Simulation summary

TiO$_2$ in the rutile structure with Ti partially replaced by Zn and W (1 and 1, respectively, in 8 formula units), most stable configuration found, fully relaxed cell, P1 symmetry, parent rutile axes a ≤ b, monodomain response at 0 K and fixed strain by PBEsol (remark: the same calculation in r2SCAN+rVV10 missed its lab check; functionals give different space groups; the cell is polar, so this may be a frozen ferroelectric's response; undoped rutile TiO2 comes out much too soft) → large-signal permittivity along b over ±1 MV/cm 129, polarisation response to a 1 MV/cm field along b, in the less polarisable sense 10.20 μC/cm², energy storage density at 1 MV/cm along b, in the stiffer direction 4.51 J/cm³, induced polarization ΔP at E = 1 MV/cm in the more polarizable sense of b 12.48 μC/cm², b-axis energy storage density (ESD) at 1 MV/cm in the softer sense 4.43 J/cm³
NdAlO$_3$ with the perovskite structure, stress-free R-3c reference state, axes a$_{pc}$ ≤ b$_{pc}$ ≤ c$_{pc}$, monodomain at 0 K, fixed-strain boundary conditions by r2SCAN+rVV10 with PBEsol's Born charges and ε∞ (remark: not checked against measurements; functionals give different space groups) → effective k value along c over ±1 MV/cm 23.0, P$_{ind}$ along c (E = 1 MV/cm) 1.95 μC/cm², stored energy density ∫E dP from 0 to 1 MV/cm along c 0.98 J/cm³
perovskite (SrTiO$_3$)_8 containing 6 substitutional Ca at Sr positions, single SQS cell clamped at its stress-free shape and volume, P42mc space group, pseudocubic setting with a ≤ b ≤ c, one domain, T = 0 K by PBEsol (remark: the same calculation in r2SCAN+rVV10 missed its lab check; the perovskite cell's tilts and polarity may come from its cation order; the cell is polar, so this may be a frozen ferroelectric's response; omits the quantum motion that keeps real SrTiO3 non-polar) → large-signal permittivity along b over ±1 MV/cm 149, change in polarization along b on applying 1 MV/cm 13.07 μC/cm², energy stored per unit volume in a 1 MV/cm field parallel to b 5.84 J/cm³
(La, Al) co-substituted perovskite SrTiO$_3$ (1 La on Sr sites and 1 Al on Ti sites per 4 formula units), lowest arrangement found, (111) film at -2% biaxial strain, space group P1, pseudocubic axes a ≤ b ≤ c, single domain at 0 K and fixed strain by r2SCAN+rVV10 with PBEsol's Born charges and ε∞ (remark: this method missed its lab check; for one orientation of the dopants; the cell is polar, so this may be a frozen ferroelectric's response; omits the quantum motion that keeps real SrTiO3 non-polar) → effective out-of-plane k value over ±1 MV/cm 70.1, P$_{ind}$ normal to the film (E = 1 MV/cm, stiffer sense) 5.96 μC/cm², volumetric energy storage density (ESD) at 1 MV/cm across the film thickness in the stiffer bias polarity 2.91 J/cm³
RP-structured Sr$_4$Ti$_3$O$_{10}$, (001) film at -2% biaxial strain, space group Cmce, the ideal Ruddlesden-Popper cell's axes a ≤ b, single domain at 0 K and fixed strain by r2SCAN+rVV10 with PBEsol's Born charges and ε∞ (remark: this method missed its lab check) → effective out-of-plane k value over ±1 MV/cm 50.7, field-induced polarization perpendicular to the film at 1 MV/cm 4.40 μC/cm², out-of-plane W$_{st}$ at 1 MV/cm 2.19 J/cm³
perovskite (CaTiO$_3$)_8 containing 3 substitutional Hf at Ti positions, single-domain crystal at 0 K modeled by one zero-stress SQS, strain held fixed, space group P1, pseudocubic lattice constants a ≤ b ≤ c by LDA (remark: the same calculation in r2SCAN+rVV10 missed its lab check; seems to include a switch that may be irreversible; the cell is polar, so this may be a frozen ferroelectric's response; r2SCAN+rVV10 overestimates undoped CaTiO3's permittivity) → a-axis large-signal dielectric constant κ for a ±1 MV/cm field swing 128, ΔP$_a$ at E = 1 MV/cm (stiffer polarity) 6.04 μC/cm², capacitive energy density at an a-axis electric field of 1 MV/cm with the stiffer polarity 2.84 J/cm³, a-axis polarisation induced by a field of 1 MV/cm in the more polarisable sense 16.43 μC/cm², energy stored per unit volume at 1 MV/cm along a, in the more easily polarised sense 6.03 J/cm³
TiO$_2$ anatase, (001)-oriented film under -2% biaxial strain, space group I41/amd, axes of the ideal anatase cell with a ≤ b, single domain, 0 K, constant strain by LDA (remark: the same calculation in r2SCAN+rVV10 missed its lab check) → effective out-of-plane k value over ±1 MV/cm 26.9, field-induced polarization perpendicular to the film at 1 MV/cm 2.29 μC/cm², out-of-plane W$_{st}$ at 1 MV/cm 1.15 J/cm³
(001)-oriented TiO$_2$/HfO$_2$ superlattice in the rutile structure, 3 and 1 cation planes in turn, stress-free, space group Imma, the ideal rutile cell's axes a ≤ b, single domain at 0 K and fixed strain by PBEsol (remark: the same calculation in r2SCAN+rVV10 missed its lab check; undoped rutile TiO2 comes out much too soft) → k value normal to the layers between fields of ±1 MV/cm 212, change in cross-plane polarization from 0 to 1 MV/cm 18.69 μC/cm², energy stored per unit volume at 1 MV/cm along the layer normal 7.81 J/cm³
Ruddlesden-Popper Ba2HfO4, stress-free, space group I4/mmm, the ideal Ruddlesden-Popper cell's axes a ≤ b, single domain at 0 K and fixed strain by LDA (remark: not checked against measurements) → large-signal permittivity along b over ±1 MV/cm 40.5, change in polarization along b on applying 1 MV/cm 3.50 μC/cm², energy stored per unit volume in a 1 MV/cm field parallel to b 1.74 J/cm³
(Y, H) co-doped anatase TiO$_2$ (1 Y_Ti + 1 H_i in 16 f.u.), lowest arrangement found, stress-free, space group Pm, the ideal anatase cell's axes a ≤ b, single domain at 0 K and fixed strain by PBEsol (remark: the same calculation in r2SCAN+rVV10 missed its lab check) → a-axis large-signal dielectric constant κ for a ±1 MV/cm field swing 59.4, field-induced polarization along a at 1 MV/cm 5.17 μC/cm², stored energy density at 1 MV/cm along a 2.56 J/cm³
GdScO$_3$ with the perovskite structure, (001)-oriented film under -1% biaxial strain, space group P21/m, pseudocubic axes with a ≤ b, single domain, 0 K, constant strain by PBEsol (remark: not checked against measurements) → effective out-of-plane k value over ±1 MV/cm 26.1, field-induced polarization perpendicular to the film at 1 MV/cm 2.22 μC/cm², out-of-plane W$_{st}$ at 1 MV/cm 1.11 J/cm³
rutile TiO2 with 5 Ge for Ti in 8 formula units, one quasi-random cell, stress-free, space group Immm, the ideal rutile cell's axes a ≤ b, single domain at 0 K and fixed strain by LDA (remark: the same calculation in r2SCAN+rVV10 missed its lab check; undoped rutile TiO2 comes out much too soft) → large-signal permittivity along b over ±1 MV/cm 37.9, change in polarization along b on applying 1 MV/cm 3.26 μC/cm², energy stored per unit volume in a 1 MV/cm field parallel to b 1.61 J/cm³
RP-structured Ca$_2$TiO$_4$, (001) film at 0% biaxial strain, space group Pbca, the ideal Ruddlesden-Popper cell's axes a ≤ b, single domain at 0 K and fixed strain by r2SCAN+rVV10 with PBEsol's Born charges and ε∞ (remark: this method missed its lab check) → effective out-of-plane k value over ±1 MV/cm 18.1, field-induced polarization perpendicular to the film at 1 MV/cm 1.51 μC/cm², out-of-plane W$_{st}$ at 1 MV/cm 0.76 J/cm³
rutile TiO2, (100) film strained 50% of the way to the lattice of WO2, space group Pnnm, the ideal rutile cell's axes, single domain at 0 K and fixed strain by LDA (remark: the same calculation in r2SCAN+rVV10 missed its lab check; undoped rutile TiO2 comes out much too soft) → effective out-of-plane k value over ±1 MV/cm 124, field-induced polarization perpendicular to the film at 1 MV/cm 10.93 μC/cm², out-of-plane W$_{st}$ at 1 MV/cm 5.32 J/cm³
rutile TiO2 with 2 In for Ti and 2 interstitial H in 8 formula units, lowest arrangement found, stress-free, space group Ima2, the ideal rutile cell's axes a ≤ b, single domain at 0 K and fixed strain by PBEsol (remark: the same calculation in r2SCAN+rVV10 missed its lab check; undoped rutile TiO2 comes out much too soft) → effective k value along c over ±1 MV/cm 46.0, P$_{ind}$ along c (E = 1 MV/cm) 3.98 μC/cm², stored energy density ∫E dP from 0 to 1 MV/cm along c 1.98 J/cm³
SrSnO$_3$ with the perovskite structure, biaxially strained (001) film, ε = +1%, Pnma structure, a$_{pc}$ ≤ b$_{pc}$, single domain, clamped (constant strain), T = 0 K by r2SCAN+rVV10 with PBEsol's Born charges and ε∞ (remark: not checked against measurements) → effective out-of-plane k value over ±1 MV/cm 16.1, field-induced polarization perpendicular to the film at 1 MV/cm 1.33 μC/cm², out-of-plane W$_{st}$ at 1 MV/cm 0.68 J/cm³
LaAlO$_3$ with the perovskite structure, monodomain C2/c phase under (111) epitaxial strain of 0%, referred to pseudocubic axes a ≤ b ≤ c, fixed-strain response at 0 K by PBEsol (remark: not checked against measurements) → effective out-of-plane k value over ±1 MV/cm 25.4, field-induced polarization perpendicular to the film at 1 MV/cm 2.16 μC/cm², out-of-plane W$_{st}$ at 1 MV/cm 1.08 J/cm³
perovskite (SrHfO$_3$)_8 containing 4 substitutional Ca at Sr positions, one quasi-random cell, stress-free, space group Pm, pseudocubic axes a ≤ b ≤ c, single domain at 0 K and fixed strain by LDA (remark: not checked against measurements; the perovskite cell's tilts and polarity may come from its cation order) → a-axis large-signal dielectric constant κ for a ±1 MV/cm field swing 34.5, field-induced polarization along a at 1 MV/cm 2.97 μC/cm², stored energy density at 1 MV/cm along a 1.48 J/cm³
rutile TiO2 with 3 Sc for Ti and 1 interstitial Sc in 12 formula units, lowest arrangement found, stress-free, space group P1, the ideal rutile cell's axes a ≤ b, single domain at 0 K and fixed strain by LDA (remark: the same calculation in r2SCAN+rVV10 missed its lab check; the rutile cell can't hold a distortion that may lower it; undoped rutile TiO2 comes out much too soft) → effective k value along c over ±1 MV/cm 62.6, ΔP$_c$ at 1 MV/cm (E ∥ c, stiffer sense) 4.97 μC/cm², energy-storage density W at E = 1 MV/cm (E ∥ c, stiffer polarity) 2.43 J/cm³, polarization change ΔP from 0 to 1 MV/cm along the softer of the ±c directions 5.93 μC/cm², ESD at 1 MV/cm (along c, softer polarity) 3.09 J/cm³
RP-structured Ca$_3$Hf$_2$O$_7$, stress-free, space group Cmc21, the ideal Ruddlesden-Popper cell's axes a ≤ b, single domain at 0 K and fixed strain by LDA (remark: not checked against measurements) → large-signal permittivity along b over ±1 MV/cm 21.5, polarisation response to a 1 MV/cm field along b, in the less polarisable sense 1.80 μC/cm², energy storage density at 1 MV/cm along b, in the stiffer direction 0.90 J/cm³, induced polarization ΔP at E = 1 MV/cm in the more polarizable sense of b 1.82 μC/cm², b-axis energy storage density (ESD) at 1 MV/cm in the softer sense 0.91 J/cm³
perovskite SrTiO3 with 1 Sr for Ti and 1 O vacancy in 8 formula units, lowest arrangement found, stress-free, space group P1, pseudocubic axes a ≤ b ≤ c, single domain at 0 K and fixed strain by r2SCAN+rVV10 with PBEsol's Born charges and ε∞ (remark: this method missed its lab check; seems to include a switch that may be irreversible; the cell is polar, so this may be a frozen ferroelectric's response; omits the quantum motion that keeps real SrTiO3 non-polar) → large-signal permittivity along b over ±1 MV/cm 211, polarisation response to a 1 MV/cm field along b, in the less polarisable sense 4.62 μC/cm², energy storage density at 1 MV/cm along b, in the stiffer direction 2.15 J/cm³, induced polarization ΔP at E = 1 MV/cm in the more polarizable sense of b 32.64 μC/cm², b-axis energy storage density (ESD) at 1 MV/cm in the softer sense 5.27 J/cm³
(N, F) co-doped SrTiO$_3$ perovskite (1 N and 1 F on O sites per 8 f.u.), lowest-energy config. found, stress = 0, SG P1, pseudocubic a ≤ b ≤ c, single domain, 0 K, const. strain by r2SCAN+rVV10 with PBEsol's Born charges and ε∞ (remark: this method missed its lab check; functionals disagree on how polar it is; seems to include a switch that may be irreversible; the cell is polar, so this may be a frozen ferroelectric's response; its symmetry isn't settled; omits the quantum motion that keeps real SrTiO3 non-polar) → a-axis large-signal dielectric constant κ for a ±1 MV/cm field swing 174, ΔP$_a$ at E = 1 MV/cm (stiffer polarity) 12.81 μC/cm², capacitive energy density at an a-axis electric field of 1 MV/cm with the stiffer polarity 5.01 J/cm³, a-axis polarisation induced by a field of 1 MV/cm in the more polarisable sense 17.84 μC/cm², energy stored per unit volume at 1 MV/cm along a, in the more easily polarised sense 5.60 J/cm³
(110)-stacked superlattice of SrO and BaO, both in the sodium chloride structure, 3 and 1 cation planes in turn, stress-free, space group Pmmm, pseudocubic axes a ≤ b, single domain at 0 K and fixed strain by LDA (remark: not checked against measurements) → k value normal to the layers between fields of ±1 MV/cm 28.1, change in cross-plane polarization from 0 to 1 MV/cm 2.40 μC/cm², energy stored per unit volume at 1 MV/cm along the layer normal 1.20 J/cm³
(Gd, H) co-doped anatase TiO$_2$ (1 Gd_Ti + 1 H_i in 8 f.u.), most stable of the configurations tested, unstressed P1 structure, axes as in ideal anatase with a ≤ b, single-domain constant-strain values at 0 K by LDA (remark: the same calculation in r2SCAN+rVV10 missed its lab check; the cell is polar, so this may be a frozen ferroelectric's response) → large-signal permittivity along b over ±1 MV/cm 39.6, polarisation response to a 1 MV/cm field along b, in the less polarisable sense 3.39 μC/cm², energy storage density at 1 MV/cm along b, in the stiffer direction 1.68 J/cm³, induced polarization ΔP at E = 1 MV/cm in the more polarizable sense of b 3.44 μC/cm², b-axis energy storage density (ESD) at 1 MV/cm in the softer sense 1.71 J/cm³
a (111) superlattice of perovskite SrTiO3 and LaScO3, 3 and 1 cation planes in turn, stress-free, space group P1, pseudocubic axes a ≤ b ≤ c, single domain at 0 K and fixed strain by PBEsol (remark: the same calculation in r2SCAN+rVV10 missed its lab check; the cell is polar, so this may be a frozen ferroelectric's response; omits the quantum motion that keeps real SrTiO3 non-polar) → k value normal to the layers between fields of ±1 MV/cm 93.9, polarization induced by 1 MV/cm (normal to the layers, in the stiffer sense) 7.76 μC/cm², energy density stored at 1 MV/cm (normal to the layers, in the stiffer sense) 3.90 J/cm³, polarization induced by 1 MV/cm (normal to the layers, in the softer sense) 8.69 μC/cm², energy density stored at 1 MV/cm (normal to the layers, in the softer sense) 4.49 J/cm³
RP-structured Ca$_3$Ti$_2$O$_7$, stress-free, space group Cmc21, the ideal Ruddlesden-Popper cell's axes a ≤ b, single domain at 0 K and fixed strain by PBEsol (remark: the same calculation in r2SCAN+rVV10 missed its lab check; the cell is polar, so this may be a frozen ferroelectric's response) → large-signal permittivity along b over ±1 MV/cm 101, polarisation response to a 1 MV/cm field along b, in the less polarisable sense 6.12 μC/cm², energy storage density at 1 MV/cm along b, in the stiffer direction 2.80 J/cm³, induced polarization ΔP at E = 1 MV/cm in the more polarizable sense of b 11.55 μC/cm², b-axis energy storage density (ESD) at 1 MV/cm in the softer sense 6.32 J/cm³
rutile TiO2 with 2 Ba for Ti and 2 O vacancies in 8 formula units, lowest arrangement found, stress-free, space group Ima2, the ideal rutile cell's axes a ≤ b, single domain at 0 K and fixed strain by PBEsol (remark: the same calculation in r2SCAN+rVV10 missed its lab check; the rutile cell is probably only metastable; the rutile cell is partly reconstructed; functionals give different space groups; undoped rutile TiO2 comes out much too soft) → effective k value along c over ±1 MV/cm 20.8, ΔP$_c$ at 1 MV/cm (E ∥ c, stiffer sense) 1.75 μC/cm², energy-storage density W at E = 1 MV/cm (E ∥ c, stiffer polarity) 0.86 J/cm³, polarization change ΔP from 0 to 1 MV/cm along the softer of the ±c directions 1.76 μC/cm², ESD at 1 MV/cm (along c, softer polarity) 0.88 J/cm³
rutile TiO$_2$ with 1 Ti replaced by Sc and 1 O by F in a supercell of 8 formula units, lowest-energy configuration found, relaxed at zero stress, space group Imm2, ideal rutile axes a ≤ b, single domain, clamped, 0 K by r2SCAN+rVV10 with PBEsol's Born charges and ε∞ (remark: this method missed its lab check; undoped rutile TiO2 comes out much too soft) → large-signal permittivity along b over ±1 MV/cm 104, polarisation response to a 1 MV/cm field along b, in the less polarisable sense 9.01 μC/cm², energy storage density at 1 MV/cm along b, in the stiffer direction 4.43 J/cm³, induced polarization ΔP at E = 1 MV/cm in the more polarizable sense of b 9.26 μC/cm², b-axis energy storage density (ESD) at 1 MV/cm in the softer sense 4.64 J/cm³
RP-structured Sr$_2$ZrO$_4$, stress-free, space group P42/ncm, the ideal Ruddlesden-Popper cell's axes a ≤ b, single domain at 0 K and fixed strain by r2SCAN+rVV10 with PBEsol's Born charges and ε∞ (remark: not checked against measurements) → large-signal permittivity along b over ±1 MV/cm 25.1, change in polarization along b on applying 1 MV/cm 2.14 μC/cm², energy stored per unit volume in a 1 MV/cm field parallel to b 1.06 J/cm³
Ruddlesden-Popper Sr3Ti2O7 with 2 Al for Ti and 1 O vacancy in 2 formula units, lowest arrangement found, stress-free, space group Cmmm, the ideal Ruddlesden-Popper cell's axes a ≤ b, single domain at 0 K and fixed strain by PBEsol (remark: the same calculation in r2SCAN+rVV10 missed its lab check) → large-signal permittivity along b over ±1 MV/cm 26.6, change in polarization along b on applying 1 MV/cm 2.27 μC/cm², energy stored per unit volume in a 1 MV/cm field parallel to b 1.14 J/cm³
TiO$_2$:Al (rutile, 2 Al_Ti + 1 V_O in 16 f.u.), lowest arrangement found, (101) film strained 50% of the way to the lattice of MoO2, space group P1, the ideal rutile cell's axes, single domain at 0 K and fixed strain by PBEsol (remark: the same calculation in r2SCAN+rVV10 missed its lab check; the rutile cell can't hold a distortion that may lower it; for one orientation of the dopants; seems to include a switch that may be irreversible; the cell is polar, so this may be a frozen ferroelectric's response; undoped rutile TiO2 comes out much too soft) → effective out-of-plane k value over ±1 MV/cm 246, P$_{ind}$ normal to the film (E = 1 MV/cm, stiffer sense) 9.79 μC/cm², volumetric energy storage density (ESD) at 1 MV/cm across the film thickness in the stiffer bias polarity 4.32 J/cm³
rocksalt MgO with 4 Mg replaced by Be in a supercell of 16 formula units, one quasi-random cell, (001) film at 0% biaxial strain, space group P1, pseudocubic axes a ≤ b, single domain at 0 K and fixed strain by PBEsol (remark: not checked against measurements; r2SCAN+rVV10 misses the rise in permittivity seen in real (Be,Mg)O films) → effective out-of-plane k value over ±1 MV/cm 10.6, field-induced polarization perpendicular to the film at 1 MV/cm 0.85 μC/cm², out-of-plane W$_{st}$ at 1 MV/cm 0.42 J/cm³